hybrid DFT (HSE06) run on CdAs4 (P21/c, monoclinic) finished: density of states within about 0.4 eV of the Fermi level = 0.029 states/eV per atom
BEEF-vdW run on bcc Au, Na_Au, 1/32 substitution finished: density of states within about 0.4 eV of the Fermi level = 0.275 states/eV per atom
DFT (r2SCAN) run on ZnCu4Hf (F-43m, cubic), Hf_Cu[0], simulation box of 24 atoms finished: density of states within about 0.4 eV of the Fermi level = 0.415 states/eV per atom
DFT (PBEsol) run on Bi2ZnZr3Hf3 (P31m, trigonal), Sn_Bi, 1/12 substitution finished: density of states within about 0.4 eV of the Fermi level = 0.635 states/eV per atom
r2SCAN-L run on Ba3AlSn2O9 (P-3m1), neutral H interstitial, 30-atom cell finished: density of states within about 0.4 eV of the Fermi level = 0.422 states/eV per atom
DFT (r2SCAN) run on Ta5Nb3N8 (Amm2) finished: density of states within about 0.4 eV of the Fermi level = 0.165 states/eV per atom, energy of mixing from NbN and TaN in the P63/mmc structure = -3.635 meV/atom
r2SCAN+SOC run on RhScGe (Pnma, orthorhombic) finished: density of states within about 0.4 eV of the Fermi level = 0.421 states/eV per atom
BEEF-vdW run on Ru2CsAsP (Cmcm, orthorhombic) finished: density of states within about 0.4 eV of the Fermi level = 0.552 states/eV per atom, energy of mixing from CsRu2As2 and CsRu2P2 in the I4/mmm structure = -3.623 meV/atom
DFT (PBEsol) run on CoRuNiGa3 (I4/mmm) finished: density of states within about 0.4 eV of the Fermi level = 0.380 states/eV per atom, energy of mixing from Co2NiGa3 and Ru2NiGa3 in the P4/mmm structure = -3.241 meV/atom
DFT (PBEsol) run on Zr3HfSb2As2 (P3m1, trigonal) finished: density of states within about 0.4 eV of the Fermi level = 0.306 states/eV per atom
WC run on Cu2CaSr2 (P4/mbm, tetragonal), Cd_Ca, 1/6 substitution finished: density of states within about 0.4 eV of the Fermi level = 0.633 states/eV per atom
HISS run on NbMo5Ir2 (P-4m2), neutral Nb vacancy, 32-atom cell finished: density of states within about 0.4 eV of the Fermi level = 0.717 states/eV per atom
DFT (PBEsol) run on CrCu3Se4 (P-43m), Ga substituting for Cr, 1 in 4 finished: density of states within about 0.4 eV of the Fermi level = 0.337 states/eV per atom, spin polarisation near the Fermi level = 42.56 %, net spin moment of the cell = 1 μB, largest spin moment on one atom = 0.565 μB
DFT (PBEsol) run on Ir3Mn (I4/mmm, tetragonal), N_i[0], simulation box of 32 atoms finished: density of states within about 0.4 eV of the Fermi level = 0.916 states/eV per atom, spin polarisation near the Fermi level = -1.72 %, net spin moment of the cell = 0.718 μB, largest spin moment on one atom = 2.286 μB
hybrid DFT (HSE06) run on Pd9Zr2Ge (P4/mmm, tetragonal) finished: density of states within about 0.4 eV of the Fermi level = 0.164 states/eV per atom
DFT (r2SCAN) run on ZnAg2BaF8 (P-1, triclinic), F_i[0], simulation box of 36 atoms finished: density of states within about 0.4 eV of the Fermi level = 0.383 states/eV per atom
HSE06+D3(BJ) run on W3TaS2Se6 (Pm, monoclinic) finished: density of states within about 0.4 eV of the Fermi level = 0.186 states/eV per atom
r2SCAN+D3(BJ) run on Ti2Hf2SSe7 (P3m1, trigonal), Sc_Ti (site 2 of 2), 25% Sc-doped (remark: doubtful: the average over energy may be far from the value at the Fermi level itself, and can even change the other way) finished: density of states within about 0.4 eV of the Fermi level = 0.204 states/eV per atom
DFT (PBEsol) run on Sn2Cu2Au3Ag (Pm, monoclinic), V_Cu[0] (next to 1 Ag, 3 Au, 2 Cu and 4 Sn), simulation box of 32 atoms finished: density of states within about 0.4 eV of the Fermi level = 0.335 states/eV per atom
optB86b-vdW run on La2Ru3Fe (R-3m), neutral La-on-Fe antisite, 24-atom cell finished: density of states within about 0.4 eV of the Fermi level = 1.167 states/eV per atom, spin polarisation near the Fermi level = -13.94 %, net spin moment of the cell = 6.535 μB, largest spin moment on one atom = 2.093 μB
hybrid DFT (HSE06) run on Zr2Ta2WC5 (C2/m), Si substituting for C (next to 3 Ta and 3 Zr), 1 in 15 finished: density of states within about 0.4 eV of the Fermi level = 0.208 states/eV per atom
r2SCAN+SOC run on TlAuSb (Pna21, orthorhombic), Pb_Tl (site 2 of 2), 1/8 substitution finished: density of states within about 0.4 eV of the Fermi level = 0.306 states/eV per atom
DFT (PBEsol) run on Pd2Se3 (R-3c, rhombohedral), Se_Pd[0], simulation box of 30 atoms finished: density of states within about 0.4 eV of the Fermi level = 0.516 states/eV per atom
DFT (LDA) run on Zr2TiMoC4 (P-1) finished: density of states within about 0.4 eV of the Fermi level = 0.341 states/eV per atom
r2SCAN+SOC run on Al3Cu (I4/mmm, tetragonal), Ga_Al (site 1 of 2), 1/24 substitution finished: density of states within about 0.4 eV of the Fermi level = 0.350 states/eV per atom
DFT (r2SCAN) run on Zr4O (Pm-3m), C substituting for O, 1 in 7 finished: density of states within about 0.4 eV of the Fermi level = 0.755 states/eV per atom
hybrid DFT (HSE06) run on GaRu2W (P4/mmm, tetragonal) finished: density of states within about 0.4 eV of the Fermi level = 0.444 states/eV per atom
MGGAC run on NbHf2VC4 (P-1, triclinic), Cl_C (next to 3 Hf, 1 Nb and 2 V), 1/16 substitution finished: density of states within about 0.4 eV of the Fermi level = 0.286 states/eV per atom
MS-PBEl run on ScIBr (P21/m, monoclinic), S_Br, 1/8 substitution finished: density of states within about 0.4 eV of the Fermi level = 0.646 states/eV per atom
SG4 run on Al6Zn2Ni (P31m, trigonal), V_Al[0] (4-fold site), simulation box of 27 atoms finished: density of states within about 0.4 eV of the Fermi level = 0.375 states/eV per atom
hybrid DFT (HSE06) run on Pd9ZrY2 (P4/mmm, tetragonal) finished: density of states within about 0.4 eV of the Fermi level = 0.207 states/eV per atom
r2SCAN+D3(BJ) run on Ag5Pd6Mg (C2/m, monoclinic), V_Pd[0] (next to 6 Ag, 2 Mg and 4 Pd), simulation box of 36 atoms finished: density of states within about 0.4 eV of the Fermi level = 0.389 states/eV per atom